First-principles data

r2SCAN+rVV10 predicts that cubic Ta (100) with a HfO2 (100) [Pca2_1] overlayer (remark: this method missed its lab check) has an out-of-plane static dielectric constant of the film of 18.5.
r2SCAN+rVV10 gives tetragonal TiAl (001) with a cubic CaF2 (111) overlayer (remark: this method missed its lab check) an out-of-plane static dielectric constant of the film of 6.93.
r2SCAN+rVV10 gives P4/nmm LaOF(101) on Im-3m W(110) (remark: this method missed its lab check) an out-of-plane static dielectric constant of the film of 13.7.
r2SCAN+rVV10 gives P63mc AlN(11-20) on Fm-3m Pt(111) (remark: this method missed its lab check) an out-of-plane static dielectric constant of the film of 7.86.
r2SCAN+rVV10 gives C2/m Al2O3(100) on Fm-3m Ag(100) (remark: this method missed its lab check) an out-of-plane static dielectric constant of the film of 8.13.
r2SCAN+rVV10 predicts that hexagonal Ti (10-10) with a tetragonal HfSiO4 (110) overlayer (remark: this method missed its lab check) has an out-of-plane static dielectric constant of the film of 11.4.
r2SCAN+rVV10 gives W (100) [Im-3m] with a tetragonal Zr3GeO8 (001) overlayer (remark: this method missed its lab check) an out-of-plane static dielectric constant of the film of 15.7.
r2SCAN+rVV10 predicts that I41/amd HfSiO4(101) on Fm-3m NiSi2(110) (remark: this method missed its lab check) has an out-of-plane static dielectric constant of the film of 11.5.